r2SCAN+rVV10 predicts that Ca(OH)2 on BiTeBr has an interface binding energy of 9.77 meV/Å^2, an interlayer distance of 2.33 Å and an interlayer dipole step of -0.103 eV.
r2SCAN+rVV10 predicts that a HgI2/PtSe2 van der Waals heterostructure has an interface binding energy of 10.4 meV/Å^2, an interlayer distance of 3.56 Å and an interlayer dipole step of -0.0230 eV.
r2SCAN+rVV10 gives a ZrSSe/WSSe van der Waals heterostructure an interface binding energy of 15.8 meV/Å^2, an interlayer distance of 3.51 Å and an interlayer dipole step of 0.112 eV.
r2SCAN+rVV10 gives CdCl2 on CdPSe3 an interface binding energy of 10.1 meV/Å^2, an interlayer distance of 3.47 Å and an interlayer dipole step of -0.0765 eV.
r2SCAN+rVV10 predicts that a LaOCl/Cu2WS4 van der Waals heterostructure has an interface binding energy of 10.3 meV/Å^2, an interlayer distance of 3.26 Å and an interlayer dipole step of -0.0443 eV.
r2SCAN+rVV10 gives a PtSeTe/MoTe2 van der Waals heterostructure an interface binding energy of 15.7 meV/Å^2, an interlayer distance of 3.86 Å and an interlayer dipole step of 0.0624 eV.
r2SCAN+rVV10 predicts that an YOBr/antimonene van der Waals heterostructure has an interface binding energy of 9.88 meV/Å^2, an interlayer distance of 3.76 Å and an interlayer dipole step of -0.125 eV.
r2SCAN+rVV10 predicts that a LaOBr/SiH van der Waals heterostructure has an interface binding energy of 7.17 meV/Å^2, an interlayer distance of 2.75 Å and an interlayer dipole step of -0.0435 eV.